Computed values

When the (102) surface of Sc3HfSi8 (Pmm2) is calculated with DFT-LDA, the surface formation energy is 1.73 J/m2.

When IrLa8O24Sc7 (02-3) (P-1) is calculated with r²SCAN, the surface formation energy is 1.31 J/m2.

We ran r²SCAN+rVV10 on HfN4Ti5 (100) (C2/m) and found that its surface formation energy is 1.97 J/m2.

We ran r²SCAN on the (010) surface of Ti2FeRu2Rh3B2 (Pbam) and found that its surface formation energy is 2.57 J/m2.

When STe3Tl6 (111) (P21/c) is calculated with r²SCAN, the surface formation energy is 0.13 J/m2.

When Ba3LiO9Ru2 (010) (Cmcm) is calculated with r²SCAN, the surface formation energy is 0.67 J/m2.

We ran r²SCAN on Cd4Mg12SeTe15 (10-11) (R3m) and found that its surface formation energy is 0.36 J/m2.

We ran r²SCAN on the (111) surface of MnFeB3 (Cmcm) and found that its surface formation energy is 1.99 J/m2.

When SnYZn (0001) (P63/mmc) is calculated with r²SCAN, the surface formation energy is 1.26 J/m2.

We ran r²SCAN on zircon-type neodymium vanadate (310) and found that its surface formation energy is 0.75 J/m2.

When In2O5Sn (100) (Cmcm) is calculated with r²SCAN, the surface formation energy is 0.92 J/m2.

We ran r²SCAN on Ca3Ga3N5 (-111) (P-1) and found that its surface formation energy is 1.18 J/m2.

When the (001) surface of Pr2NiGa12 (P4/nbm) (no spin) is calculated with r²SCAN, the surface formation energy is 1.02 J/m2.

When Br2Ca6Co6I (0001) (P-6m2) is calculated with r²SCAN, the surface formation energy is 0.29 J/m2.

We ran r²SCAN+D4 on Nb3Se8W (100) (Cm) and found that its surface formation energy is 0.16 J/m2.

When titanium(III) oxyfluoride (011) (P21/c) is calculated with r²SCAN, the surface formation energy is 0.87 J/m2.

When N3Sc2Y (10-1) (C2/m) is calculated with r²SCAN, the surface formation energy is 1.20 J/m2.

We ran r²SCAN on Ba2Se4Si (010) (P21/m) and found that its surface formation energy is 0.33 J/m2.

When BaNaNdO6W (100) (F-43m) is calculated with r²SCAN, the surface formation energy is 0.90 J/m2.

When Hf3Ni5 (100) (Cmcm) (spin polarisation off) is calculated with r²SCAN, the surface formation energy is 2.17 J/m2.

When Ir3La (01-12) (R-3m) is calculated with r²SCAN, the surface formation energy is 1.90 J/m2.

When Cu2GeS2Se (010) (Cc) is calculated with r²SCAN+rVV10, the surface formation energy is 0.62 J/m2.

We ran r²SCAN on Ag3BiSe4 (001) (C2/m) and found that its surface formation energy is 0.40 J/m2.

We ran r²SCAN+rVV10 on Bi4CdGa4S (10-11) (R3m) and found that its surface formation energy is 0.57 J/m2.

When a (100)-oriented surface of magnesioferrite (magnesium ferrite) is calculated with r²SCAN, the surface formation energy is 1.06 J/m2.

When hcp zinc (11-20) (P63/mmc) is calculated with r²SCAN+rVV10, the surface formation energy is 1.23 J/m2. Measurements on Zn (P63/mmc) find a mean surface energy of 0.83 J/m² (solid at melting point).

We ran r²SCAN on Ga3Mg3Ni (20-1) (C2/m) (spin polarisation off) and found that its surface formation energy is 0.80 J/m2.

When CO16P3Sb4 (001) (Cm) is calculated with r²SCAN+rVV10, the surface formation energy is 0.19 J/m2.

When the (100) surface of La4PbSb2 (I-42d) is calculated with r²SCAN+rVV10, the surface formation energy is 0.94 J/m2.

When the (100) surface of Mg6Ag3Cd (P21/m) is calculated with r²SCAN, the surface formation energy is 0.89 J/m2.

When the (100) surface of Mn2Pt6B (Fm-3m) is calculated with r²SCAN, the surface formation energy is 1.94 J/m2.

We ran r²SCAN on the (10-10) surface of Hf3Co2Au3 (P-62m) and found that its surface formation energy is 1.84 J/m2.